Calculated properties

crystal	symmetry	functional	incompressibility [GPa]
ZrAu3	P63/mmc	HSE06	147
Zr2VC2N	P-3m1	PET-OMAD-S (machine-learned potential)	252
Ti6TaAlC4	P-6m2	PBEsol	179
Au2CdSiTe4	I-42m	N12	51
ScZr3O	Pm-3m	LDA	134
SrZn3Ga	I4mm	PBEsol	59
CaPtAgGe2	I-4m2	r2SCAN	93
Mg2Zn2S3Te	Cmmm	r2SCAN	76
TiGeN2O	Cc	MACE-MPA-0 (machine-learned potential)	59
LaAuZn2	R3m	MACE-MPA-0 (machine-learned potential)	57
In2Al2PAs3	P-4m2	r2SCAN	70
B2 AlPt	Pm-3m	LDA	212
SrPbSe2	R-3m	PET-MAD-S 1.6 (machine-learned potential)	47
MgZnGa	F-43m	PBEsol	57
LaLuS2	R-3m	PBEsol	98
PdCu2Ga	P4/mmm	HSE06	142